Calculated properties

1. Q³ α-cristobalite SiO2(101) surface (4.9 SiOH nm⁻²), band of the O-H stretch of weakly hydrogen-bonded OH bonded to Si (the higher in wavenumber of 2 such; 2 modes per cell) at the reacting site before the step O-H* + Hf(MeCp)2Me(OMe) → O-Hf(MeCp)2Me* + MeOH, 1.6 nm² supercell: DFT-PBEsol (remark: not checked against measurements; rough, from few k-points) absolute IR intensity A per cell (E ∥ surface, both directions summed) 810 km/mol
2. WCl(a) → W(a) + Cl(a) step on a tetragonal WSi2(112) slab with Si termination and a pre-existing O adlayer of 14.5 atoms per nm², 1.24 nm² surface supercell: rev-vdW-DF2 (remark: this method missed its lab check on clean surfaces' barriers; the surface itself rearranges; the layer rearranges into a higher form than its reference, and a lower one may exist; an adsorbed state may be short-lived; the layer has a lower arrangement that the search missed; the barrier may be too high, as the path starts above the reactants' lowest state; may include a further rebuilding of the surface; no saddle, and the path may rise further) proposed-path E_max relative to infinitely separated product adsorbates 1.94 eV
3. clean GaAs(110) surface, surface Ga atom (bonded to 3 As, and to F of the adsorbate; 0.3 Å below the adsorbate-free surface's top heavy atom) beside the adsorbed product of the step WF6 → WF5* + F*, 0.74 nm⁻² coverage: r2SCAN ΔSCF on r2SCAN+rVV10 geometries (remark: its lab check passed, but had no case like this; the product may have lower forms; less sure, as electrons probably drifted into a level that the hole pulls down) E_B(Ga 2p3/2) − E_B(substrate Ga 2p3/2) -0.02 eV, final-state contribution to the Ga 2p3/2 core-level shift relative to the substrate peak 0.53 eV
4. a-In–Ga–Zn–O with cation ratio In:Ga:Zn = 3:1:1, Ga atom (bonded to 4 O at 1.81 to 1.89 Å), quenched, defect-free, sample ID 5: HSE06 on r2SCAN geometries (remark: such values missed their lab check; a learned potential made the glass; the sign means little, as η is near 1) C_Q(⁷¹Ga) 14.4 MHz
5. wurtzite AlN in P63mc, Y on Al's site next to a vacancy of N, charge +2, spin 1/2, about Cs symmetry, nucleus: Al with 3 N at 1.82 to 1.85 Å, with the most spin, mean of 2 alike: PBEsol on HSE06 geometries (remark: the isotropic part lacks core polarization) isotropic hyperfine parameter a for ²⁷Al 76.0 MHz, ²⁷Al dipolar hyperfine coupling b (A_∥ = a_iso + 2b) 14.0 MHz
6. a-In–Ga–Zn–O with cation ratio In:Ga:Zn = 2:1:3, In atom (bonded to 5 O at 2.06 to 2.28 Å), quenched, defect-free, sample ID 5: HSE06 on r2SCAN geometries (remark: such values missed their lab check, which had only other elements; a learned potential made the glass) C_Q(¹¹⁵In) -201 MHz
7. aminated m-HfO2(001) with 3.8 bridging NH2/nm² and 3.8 bridging OH/nm², surface Hf atom (bonded to 5 O and N, and to O of the adsorbate; 1.1 Å below the adsorbate-free surface's top heavy atom) beside intact adsorbed hexafluoroacetylacetone (enol), 0.95 nm⁻² coverage: PBEsol ΔSCF on r2SCAN+rVV10 geometries (remark: its lab check passed, but had no case like this; the surface is metastable, as it has a lower form; at best metastable, as a reacted form is lower; a bond of the surface opens; less sure for a transition metal in a compound) E_B(Hf 4f7/2) − E_B(substrate Hf 4f7/2) -0.11 eV
8. Ru(Me-amd)2(CO)2 adsorbed on Ru(10-15) precovered with 5.9 CH3 per nm², 1.69 nm² cell, Me-amd: N,N'-dimethylacetamidinate: r2SCAN+rVV10//rev-vdW-DF2 (remark: the same calculation in rev-vdW-DF2 missed its lab check on clean surfaces; the layer rearranges into a higher form than its reference, and a lower one may exist; the search may have missed a lower arrangement of the layer) adsorption energy E_ads (negative = bound) -2.66 eV
9. tetragonal HfSiO4 in #141, N dopant on an O site complexed with a F dopant on an O site, lowest-energy structure taken separately for each charge: DD-r2SCAN (remark: not checked against measurements) defect relaxation volume in charge state +1 at E_F = E_VBM 3.7 Å³, relaxation volume (charge state +1, electron reservoir at the CBM) 7.6 Å³
10. bare (110)-oriented molybdenum surface, surface Mo atom (bonded to 10 Mo, and to Si of the adsorbate; level with the adsorbate-free surface's top heavy atom; one of 2 alike) beside reacted SiH3 (split into SiH (on Mo) and 2 × H (on Mo)), 0.89 nm⁻² coverage: PBEsol ΔSCF on r2SCAN+rVV10 geometries (remark: its lab check passed, but had no case like this; other products may be lower) Mo 3d5/2 BE (vs. E_F, one-point calibration to experiment) 227.60 eV, E_B(Mo 3d5/2) − E_B(substrate Mo 3d5/2) -0.30 eV
11. Co(acac)3/Al(C2H5)3 thermal ALD process for CoAl on Al/Co-terminated CoAl(110), doses: 10 Pa for 2 s then 100 Pa for 10 s, with 5 s purges, acac: acetylacetonate: a mean-field microkinetic model on rev-vdW-DF2 (worse than guessing on published processes) (remark: this model missed its lab check; the model has no sink for the precursor's carbon, so any that stays limits growth; no growth of CoAl, with solid Al2O3 favoured; that may be false, as this functional puts deposition too far uphill; the co-reactant alone keeps depositing its own metal; not yet steady) net growth per cycle (GPC) of Al at 300 °C 0.81 atoms/nm²
12. cubic BN in #216, B-site vacancy complexed with a Ti dopant on a B site, at the lowest point of the migration energy curve: hybrid DFT (HSE06) (remark: not checked against measurements) defect relaxation volume in charge state -2 at E_F = E_VBM 11.7 Å³, relaxation volume (charge state -2, electron reservoir at the CBM) 10.7 Å³
13. dissociation of adsorbed SiH2I2 into SiH2I* and I* on Si-terminated NbSi2(10-12) bearing 7.8 CH3 per nm², 1.53 nm² surface supercell: RPBE//rev-vdW-DF2 (remark: the surface itself rearranges; an adsorbed state may be short-lived; the saddle has no imaginary mode on a rigid slab; the layer rearranges into a higher form than its reference, and a lower one may exist; may include a further rebuilding of the surface; an earlier saddle may be higher) E_a,rev (from separately adsorbed products) 1.95 eV
14. a-GaZnO (Ga:Zn = 2:1), Ga atom (bonded to 4 O; 3.65 Å from the defect) at an O vacancy (charge 0; the missing O was bonded to 2 Ga and 1 Zn; nearest metals Ga at 1.4 Å, Ga at 1.6 Å, Zn at 2.4 Å, Ga at 3.1 Å and Ga at 3.3 Å): DFT (r2SCAN) (remark: not checked against measurements; a learned potential made the glass; with the core hole its sign may differ) initial-state gallium 1s core-electron binding energy minus its mean value in the film without defects -0.43 eV, initial-state contribution to the Ga 1s binding energy shift, referenced to the same atom with no defect present -0.21 eV
15. the reaction SiCl2* → SiCl* + Cl* on Si-terminated Mo3Si(110) precovered with 14.8 Si per nm², 1.35 nm² cell: rev-vdW-DF2 (remark: not checked against measurements; an adsorbed state may be short-lived; the surface itself rearranges; the layer rearranges into a higher form than its reference, and a lower one may exist; the layer has a lower arrangement that the search missed) reaction energy with each species adsorbed separately 0.00 eV
16. alpha-As2Te3, Fe dopant on an As site, 4i Wyckoff site, 6 Te neighbours, mean distance 2.88 Å: r2SCAN+rVV10 (remark: this charge state isn't settled) nearest-neighbour Fe–Te distance, charge state -1 2.74 angstrom, displacement of Fe from the lattice site in charge state -1 0.12 angstrom